Crystal; Symmetry; Functional; Result
Ni2CoO2(BO3); Pbam; r2SCAN+U; "dNN(B–O) 1.36 angstrom; dNN(Co–O) 1.91 angstrom; dNN(Ni–O) 1.96 angstrom"
orthorhombic GaLa4Ge3; Pmm2; DFT (r2SCAN); "shear modulus 40.5 GPa; elastic modulus 100 GPa; Poisson's ratio ν 0.24; density ρ 6.41 g/cm^3; bulk modulus B 63.9 GPa; universal anisotropy index (5G_V/GR + KV/KR − 6) 0.51"
monoclinic Np2In5Cl12; C2/m; r2SCAN+U; "absolute local spin moment on Np including SOC 3.60 μB; net spin moment μS from a spin-orbit calculation 6.77 μB per formula unit"
C8H9NO6; P-1; r2SCAN+rVV10; "effective electron mass at 7° to the a direction 1.3 m₀; effective electron mass at 18° to the b* axis 8.0 m₀; effective electron mass at 5° to the ab-plane normal 37 m₀"
monoclinic Y2LaC6; C2/m; DFT (r2SCAN); "C44 59.9 GPa; C55 110 GPa; C66 28.2 GPa; C15 -108 GPa; C25 26.2 GPa; C35 -5.1 GPa"
Rb2BaPb2S4; C2/m; r2SCAN+rVV10; "average volume of rubidium atoms by Bader partitioning 29.7 Å^3; average volume of barium atoms by Bader partitioning 26.4 Å^3; average volume of lead atoms by Bader partitioning 28.2 Å^3; average volume of sulfur atoms by Bader partitioning 37.2 Å^3"
tetragonal CsIF8; P4/nmm; DFT (r2SCAN); "conduction-band density-of-states effective mass 1.3 m₀; Nc at room temperature 3.7e+19 cm^-3; energy difference between the first and second conduction bands 0.41 eV; mdh* 40 m₀; Nv at room temperature 6.4e+21 cm^-3; VB1–VB2 splitting 0.00 eV"
hexagonal VTaSi; P-62m; DFT (r2SCAN); "reflectivity at 450 nm 54 %; reflectivity at 550 nm 58 %; reflectivity at 633 nm 60 %; reflectivity at 650 nm 60 %"
tetragonal Al5Pd; I4/mcm; DFT (r2SCAN); "reflectivity at 450 nm 68 %; reflectivity at 550 nm 67 %; reflectivity at 633 nm 64 %; reflectivity at 650 nm 65 %"
Ba3Sr4O7; Immm; hybrid DFT (HSE06); theoretical Eg 3.86 eV
Rb2AuVS4; Fddd; r2SCAN+rVV10; "E_hull 35 meV per atom; energy of cohesion 3.90 eV per atom; density ρ 4.21 g/cm^3; DFT+SOC formation energy -1.060 eV per atom"
monoclinic V2Te3Se; Pm; r2SCAN+rVV10; "mean Bader effective charge QB of V 1.19 e; mean Bader effective charge QB of Te -0.51 e; mean Bader effective charge QB of Se -0.84 e"
orthorhombic Ga3Cu; Immm; DFT (r2SCAN); "shear modulus 29.3 GPa; elastic modulus 78.3 GPa; Poisson's ratio ν 0.34; density ρ 6.80 g/cm^3; bulk modulus B 79.3 GPa; universal anisotropy index (5G_V/GR + KV/KR − 6) 0.64"
tetragonal CdSiN2; I-42d; DFT (r2SCAN); me* 0.33 m₀
monoclinic Sn2PdCa2; C2/m; DFT (r2SCAN); C46 2.6 GPa
cubic MnCu3Se4; P-43m; hybrid DFT (HSE06); theoretical Eg 0.00 eV
Sr3Sc2Si3O12; Ia-3d; DFT (r2SCAN); atomic volume 12.3 Å3/atom
trigonal Ca6N3Br2Cl; P-3m1; DFT (r2SCAN); "E_hull 1 meV per atom; energy of cohesion 4.27 eV per atom; density ρ 3.33 g/cm^3"
Cs3KHg2H8; P-3m1; DFT (r2SCAN); theoretical Eg 3.69 eV
triclinic PtCo3Fe2; P-1; DFT (r2SCAN); "density of states at the Fermi level with spin-orbit coupling 0.63 per eV per atom; cohesive energy per atom with spin-orbit coupling (SOC) 4.79 eV per atom"
tetragonal AlGa3Cu4Sr2; P-4m2; DFT (r2SCAN); "unsigned quadrupole coupling constant (QCC) of Al 4.87 MHz; highest Al NQR frequency 1.46 MHz"
monoclinic Au2AgF8; P21/c; DFT (r2SCAN); μ_Ag 0.54 μB
trigonal MnPoI6; P-31m; r2SCAN+U+rVV10 shifted to the HSE06 gap; "theoretical onset–gap separation (E_onset − E_gap) 0.12 eV; photon energy at which the direct absorption coefficient reaches 10 μm⁻¹ 2.65 eV; direct absorption coefficient at 589 nm 0.00 per μm; ideal solar cell efficiency for a 0.5 μm thick absorber with direct absorption only 12.2 %"
rhombohedral GaIn3Na4O8; R-3m; DFT (r2SCAN); me* 0.31 m₀